First-principles data

Formula, Space group, System, Functional, Remark, E_f [eV]
BaAuInAs2, P3m1, "neutral Ba vacancy (V_Ba), vs. pure elements, 30 atoms/cell", SevenNet-l3i5 (machine-learned potential), -, 3.24
Pb2SnS2Se, P3m1, "neutral antisite S on the Pb sublattice (S_Pb) (next to 3 S and 3 Se), vs. pure elements, 24 atoms/cell", RPBE, doubtful: it includes the strain energy of another functional's geometry, 2.59
YScTa2O8, P2, "neutral interstitial Sc (Sc_i), vs. pure elements, 24 atoms/cell", LDA, doubtful: it includes the strain energy of another functional's geometry, 1.71
Al3As2Sb, P3m1, "neutral interstitial Al (Al_i), vs. pure elements, 48 atoms/cell", PBEsol, doubtful, 1.97
SnPtS2Se2, P3m1, "neutral antisite Sn on the Pt sublattice (Sn_Pt), vs. pure elements, 24 atoms/cell", PBEsol, doubtful: it includes the strain energy of another functional's geometry, -0.20
VGe3, Pm-3n, "neutral vanadium vacancy (Vac_V), germanium-rich, 32 atoms/cell", MACE-MPA-0 (machine-learned potential), -, 1.53
boron subphosphide, R-3m, "neutral antisite B on the P sublattice (B_P), phosphorus-rich, 28 atoms/cell", MACE-MPA-0 (machine-learned potential), -, 1.95
WMoSeTe3, P3m1, "neutral Mo-on-W antisite, 24-atom cell, from the pure elements", r2SCAN, doubtful: it includes the strain energy of another functional's geometry, -0.59
Hf2ZrCN2, P-3m1, "neutral Zr vacancy (V_Zr), vs. pure elements, 24 atoms/cell", r2SCAN, -, 2.77
LuNi2B2C, I4/mmm, "neutral B vacancy, 30-atom cell, from the pure elements", PET-MAD-S 1.6 (machine-learned potential), -, 2.33
η2-AlCu, C2/m, "neutral Cu vacancy (V_Cu) (site 3 of 3), copper-rich, 30 atoms/cell", LDA, doubtful: it includes the strain energy of another functional's geometry, 1.03
Mg4SnSiO8, P2/m, "neutral antisite Si on the Mg sublattice (Si_Mg) (6-fold site), vs. pure elements, 28 atoms/cell", PET-OMat-S (machine-learned potential), -, 4.91
Ga8PAs6Sb, Pmm2, "neutral antisite P on the Ga sublattice (P_Ga) (next to 3 As and 1 P), vs. pure elements, 32 atoms/cell", PBEsol, -, 2.34
sodium antimonite, C2/c, "neutral Sb vacancy (V_Sb), vs. pure elements, 32 atoms/cell", LDA, doubtful: it includes the strain energy of another functional's geometry, 2.70
InGaPAs, R3m, "neutral antisite In on the As sublattice (In_As), vs. pure elements, 28 atoms/cell", SevenNet-0+D3(BJ) (machine-learned potential), -, 1.55
In3AlSb4, P3m1, "neutral interstitial Al (Al_i), vs. pure elements, 32 atoms/cell", PBE+D3(BJ), doubtful: it includes the strain energy of another functional's geometry, 1.27
SrAl2Si2, P-3m1, "neutral N in an interstitial position (N_i), vs. pure elements, 45 atoms/cell", PET-OMAD-S (machine-learned potential), -, -0.25
CdSiMoO6, P312, "neutral Mo interstitial, 27-atom cell, from the pure elements", PBEsol, doubtful, 1.68
SnGe3Si8, P3m1, "neutral Ge vacancy (V_Ge) (site 1 of 3), vs. pure elements, 36 atoms/cell", PBE, doubtful, 3.13
Ge3Si3N8, R3, "neutral H in an interstitial position (H_i), vs. pure elements, 28 atoms/cell", PBEsol, -, 2.25
BiSbTe3, R3m, "neutral Te vacancy (V_Te) (next to 3 Sb), vs. pure elements, 35 atoms/cell", PBE+D3(BJ), doubtful, 1.60
CdZnO2, R3m, "neutral O vacancy (V_O) (next to 1 Cd and 3 Zn), vs. pure elements, 28 atoms/cell", r2SCAN, -, 3.53
maslovite (PtBiTe), -, "neutral antisite Bi on the Pt sublattice (Bi_Pt), vs. pure elements, 24 atoms/cell", r2SCAN, -, 2.23
TiVCN, P4/mmm, "neutral N-on-C antisite, 32-atom cell, from the pure elements", PET-OMat-S (machine-learned potential), -, -1.39
alpha-tin monoxide, P4/nmm, "neutral interstitial Sn (Sn_i), oxygen-rich, 32 atoms/cell", PBE+D3(BJ), -, 6.55
TiSn2Se6, P-3m1, "neutral Se vacancy (V_Se) (site 1 of 3), vs. pure elements, 36 atoms/cell", MACE-MPA-0 (machine-learned potential), doubtful: it includes the strain energy of another functional's geometry, 0.91
SnGe3O8, Cmmm, "neutral Ge vacancy (V_Ge) (site 1 of 2), vs. pure elements, 24 atoms/cell", MACE-MPA-0 (machine-learned potential), -, 10.70
CdI2-type platinum diselenide, -, "neutral antisite Se on the Pt sublattice (Se_Pt), platinum-rich, 27 atoms/cell", SevenNet-0 (machine-learned potential), doubtful: it includes the strain energy of another functional's geometry, 2.48
TiCoNi2Al2, Amm2, "neutral Ni vacancy (V_Ni) (next to 6 Al, 2 Co, 4 Ni and 2 Ti), vs. pure elements, 24 atoms/cell", PBEsol, -, 1.30
SnHf2SiO8, Immm, "neutral Sn-on-Hf antisite, 36-atom cell, from the pure elements", PBEsol, doubtful, 5.68
TiIrO4, Cmmm, "neutral O vacancy (next to 2 Ir and 1 Ti), 24-atom cell, from the pure elements", SevenNet-0 (machine-learned potential), -, 2.69
SiGe5N8, Pm, "neutral N vacancy (site 4 of 8), 28-atom cell, from the pure elements", PET-OMat-S (machine-learned potential), -, 2.29